DFT results

[ωB97M-V/SMD//B3LYP-D4 with no outer waters] aqueous [Ta(OH)3(H2O)3]²⁺ ion, singlet state, distorted octahedral geometry: lowest Ta–OH Wiberg bond index = 1.05, highest Wiberg bond index (WBI) between Ta and a hydroxide ligand = 1.17, Ta–O(water) Wiberg bond order = 0.38